Task: estimate the rVV10 result for Sn3SiC2 in P3m1.
Answer: V/N 20 Å³ per atom

Task: estimate the DFT-LDA result for rhombohedral Nb3CN2 in R32.
Answer: V/N 11 Å³ per atom

Task: estimate the r2SCAN meta-GGA result for hexagonal SnGe in P6_3mc (remark: doubtful).
Answer: electronic DOS in a window of about ±0.2 eV centered on the Fermi energy 0.017 states/eV per atom

Q: What does EAM (force field) give for trigonal Au2Cu in P-3m1?
A: The V/N is 15 Å³ per atom.

Task: estimate the GGA-PBEsol result for CsSnI2Br perovskite in P4/mmm (+2% uniaxial strain along [100]).
Answer: c-axis length 5.739 Å, density 4.354 g/cm3, mean NN distance 3.238 Å, minimum distance from I to its nearest neighbors 3.085 Å, distance from iodine to the furthest atom in its first coordination sphere 3.152 Å and mean ε_trans -0.192 %

Q: What does GGA-PBEsol give for trigonal ScIn2N3 in P3m1?
A: The GH is 48.05 GPa, the Hill Young's modulus EH is 129.3 GPa, the elastic stiffness c11 is 228.5 GPa, the elastic stiffness c12 is 109.2 GPa and the elastic stiffness c13 is 86.82 GPa.

Task: estimate the rSCAN result for trigonal VW2MoS8 in P3m1.
Answer: electronic DOS in a window of about ±0.4 eV centered on the Fermi energy 0.086 states/eV per atom, spin polarization around the Fermi energy -34.74 % and largest local spin magnetic moment μ_spin 0.953 Bohr magnetons

Task: estimate the r2SCAN meta-GGA result for hexagonal RuWCN in P-6m2 (at 12 GPa).
Answer: electronic DOS in a window of about ±0.2 eV centered on the Fermi energy 0.613 states/eV per atom

Q: What does GGA-PBEsol give for monoclinic HfSn3O8 in P2/m (-1.2% biaxial strain in the (001) plane)?
A: The average electron effective mass is 0.26 m₀.

Task: estimate the PBEsol0 result for triclinic LuAg2GaO4 in P1 (remark: doubtful: it includes the strain energy of another functional's geometry).
Answer: total energy with respect to the C2/m-ordered phase -10.27 meV/atom

Task: estimate the GGA-PBEsol result for monoclinic Zr2Ta5C7 in C2/m.
Answer: E_f -0.8 eV per atom

Task: estimate the DFT-LDA result for TaP in P-6m2 (+1.2% biaxial strain in the (0001) plane).
Answer: V/N 15 Å³ per atom